Computed values

crystal  system  method  remark  ¹⁷O quadrupole coupling constant (C_Q) [MHz]
a-InGaZnO4 (cooling rate 270 K/ps)  O atom (bonded to 2 In and 1 Ga; 2.64 Å from the defect) at interstitial H (charge +1; as a hydroxyl; nearest metals Zn at 2.6 Å, Zn at 2.6 Å, Zn at 2.7 Å, In at 2.9 Å and Ga at 3.1 Å)  HSE06 on r2SCAN geometries  such values missed their lab check; a learned potential made the glass  5.29